Calculated properties

crystal	system	functional	remark	result
In2O3 in the amorphous state	In atom (bonded to 5 O; 2.60 Å from the defect) at two interstitial H from a split H2 (charge 0; as one H on metal and a hydroxyl; the metals nearest to either H are In at 1.9 Å, In at 2.1 Å, In at 2.6 Å, In at 2.6 Å and In at 3.1 Å)	HSE06 on r2SCAN geometries	such values missed their lab check, which had only other elements; a learned potential made the glass; includes a lasting rearrangement of the glass	quadrupole coupling C_Q of ¹¹⁵In -345 MHz
amorphous In-Ga-Zn oxide (In:Ga:Zn = 3:1:1)	In atom (bonded to 6 O; 2.99 Å from the defect) at interstitial H (charge +1; as a hydroxyl; nearest metals In at 2.6 Å, Ga at 2.7 Å, In at 2.7 Å, In at 2.9 Å and In at 3.0 Å)	r²SCAN	such values missed their lab check, which had only other elements; a learned potential made the glass	quadrupole coupling C_Q of ¹¹⁵In 127 MHz; field-gradient asymmetry η 0.50
amorphous In-Zn mixed oxide with a molar In-to-Zn ratio of 1:5	In atom (bonded to 5 O; to 4 O without the defect; 2.88 Å from the defect) at interstitial H (charge +1; as a hydroxyl; nearest metals Zn at 2.4 Å, Zn at 2.4 Å, Zn at 2.5 Å, In at 2.7 Å and Zn at 2.7 Å)	LAK on r2SCAN geometries	such values missed their lab check, which had only other elements; a learned potential made the glass	quadrupole coupling C_Q of ¹¹⁵In -280 MHz
amorphous In-Ga mixed oxide with a molar In-to-Ga ratio of 2:1	In atom (bonded to 6 O; 2.77 Å from the defect) at interstitial H (charge -1; as a hydroxyl; nearest metals In at 2.6 Å, In at 2.8 Å, In at 2.8 Å, In at 2.8 Å and Ga at 2.8 Å)	r²SCAN	such values missed their lab check, which had only other elements; a learned potential made the glass; metals trap two of the electrons, and in HSE06 such forms are almost never as stable as charge +1; includes a lasting rearrangement of the glass	quadrupole coupling C_Q of ¹¹⁵In -69 MHz; field-gradient asymmetry η 0.42
amorphous In-Ga-Zn oxide (In:Ga:Zn = 10:1:1)	In atom (bonded to 5 O; 2.76 Å from the defect) at interstitial H (charge -1; as H on metal; nearest metals In at 1.8 Å, In at 2.8 Å, Zn at 2.9 Å, Ga at 3.2 Å and In at 3.2 Å)	r²SCAN	such values missed their lab check, which had only other elements; a learned potential made the glass; usually not the lowest form at this charge; includes a lasting rearrangement of the glass	quadrupole coupling C_Q of ¹¹⁵In 246 MHz; field-gradient asymmetry η 0.81
low-density amorphous InGaZnO4 (5.53 g/cm³)	In atom (bonded to 5 O; 3.90 Å from the defect) at interstitial H (charge -1; as H on metal; nearest metals Ga at 1.5 Å, Ga at 2.7 Å, Ga at 2.8 Å, Ga at 3.2 Å and Zn at 3.3 Å)	r²SCAN	such values missed their lab check, which had only other elements; a learned potential made the glass; usually not the lowest form at this charge; includes a lasting rearrangement of the glass	quadrupole coupling C_Q of ¹¹⁵In 287 MHz; field-gradient asymmetry η 0.22
amorphous In-Ga oxide (In:Ga = 3:1)	In atom (bonded to 6 O; 3.42 Å from the defect) at an O vacancy holding two H (charge 0; as two H on metals; the missing O was bonded to 3 In and 1 Ga; nearest metals Ga at 2.1 Å, In at 2.2 Å, In at 2.2 Å, In at 2.3 Å and In at 3.6 Å)	LAK on r2SCAN geometries	such values missed their lab check, which had only other elements; a learned potential made the glass	quadrupole coupling C_Q of ¹¹⁵In 255 MHz
amorphous In-Zn mixed oxide with a molar In-to-Zn ratio of 5:1	In atom (bonded to 6 O at 2.07 to 2.29 Å), defect-free, quenched sample 6	LAK on r2SCAN geometries	such values missed their lab check, which had only other elements; a learned potential made the glass; the sign means little, as η is near 1	quadrupole coupling C_Q of ¹¹⁵In -246 MHz
amorphous In-Zn mixed oxide with a molar In-to-Zn ratio of 2:1	In atom (bonded to 5 O; 2.55 Å from the defect) at interstitial H (charge -1; as a hydroxyl; nearest metals In at 2.4 Å, In at 2.5 Å, Zn at 2.6 Å, In at 2.7 Å and In at 2.8 Å)	HSE06 on r2SCAN geometries	such values missed their lab check, which had only other elements; a learned potential made the glass; it may ionize in a larger cell; metals trap two of the electrons, and in HSE06 such forms are almost never as stable as charge +1; includes a lasting rearrangement of the glass	quadrupole coupling C_Q of ¹¹⁵In 102 MHz
amorphous InGaZnO_x (In/Ga/Zn molar ratio 2/1/2)	In atom (bonded to 5 O at 2.09 to 2.25 Å), defect-free, quenched sample 6	LAK on r2SCAN geometries	such values missed their lab check, which had only other elements; a learned potential made the glass	quadrupole coupling C_Q of ¹¹⁵In 156 MHz
amorphous In-Ga mixed oxide with a molar In-to-Ga ratio of 1:5	In atom (bonded to 5 O at 2.07 to 2.29 Å), defect-free, quenched sample 6	r2SCAN with semicore states	such values missed their lab check, which had only other elements; a learned potential made the glass	quadrupole coupling C_Q of ¹¹⁵In -316 MHz
amorphous InGaZnO_x (In/Ga/Zn molar ratio 3/1/2)	In atom (bonded to 5 O and 1 H; to 5 O without the defect; 1.91 Å from the defect) at interstitial H (charge -1; as H on metal; nearest metals Zn at 1.7 Å, In at 1.9 Å, In at 2.2 Å, In at 2.8 Å and In at 3.2 Å)	r²SCAN	such values missed their lab check, which had only other elements; a learned potential made the glass; usually not the lowest form at this charge	quadrupole coupling C_Q of ¹¹⁵In -296 MHz; field-gradient asymmetry η 0.46
amorphous InGaZnO_x (In/Ga/Zn molar ratio 5/1/3)	In atom (bonded to 5 O; 3.03 Å from the defect) at an O vacancy holding two H (charge 0; as two H on metals; the missing O was bonded to 2 In and 2 Zn; nearest metals In at 2.1 Å, Zn at 2.3 Å, In at 2.4 Å, Zn at 2.6 Å and Zn at 3.7 Å)	LAK on r2SCAN geometries	such values missed their lab check, which had only other elements; a learned potential made the glass	quadrupole coupling C_Q of ¹¹⁵In 248 MHz
amorphous In-Zn oxide (In:Zn = 1:2)	In atom (bonded to 5 O at 2.10 to 2.20 Å), defect-free, quenched sample 6	LAK on r2SCAN geometries	such values missed their lab check, which had only other elements; a learned potential made the glass; the sign means little, as η is near 1	quadrupole coupling C_Q of ¹¹⁵In 96 MHz
amorphous In-Ga mixed oxide with a molar In-to-Ga ratio of 1:2	In atom (bonded to 6 O; to 5 O without the defect; 2.55 Å from the defect) at interstitial H (charge +1; as a hydroxyl; nearest metals Ga at 2.3 Å, In at 2.6 Å, In at 2.6 Å, Ga at 2.7 Å and Ga at 2.7 Å)	r²SCAN	such values missed their lab check, which had only other elements; a learned potential made the glass; the sign means little, as η is near 1	quadrupole coupling C_Q of ¹¹⁵In -235 MHz; field-gradient asymmetry η 0.98
amorphous InGaZnO_x (In/Ga/Zn molar ratio 2/3/1)	In atom (bonded to 5 O; to 7 O without the defect; 3.70 Å from the defect) at an O vacancy (charge +2; the missing O was bonded to 1 In, 2 Ga and 1 Zn; nearest metals In at 2.0 Å, Ga at 2.0 Å, Zn at 2.2 Å, Ga at 2.4 Å and Ga at 3.4 Å)	r²SCAN	such values missed their lab check, which had only other elements; a learned potential made the glass; includes a lasting rearrangement of the glass	quadrupole coupling C_Q of ¹¹⁵In -161 MHz; field-gradient asymmetry η 0.79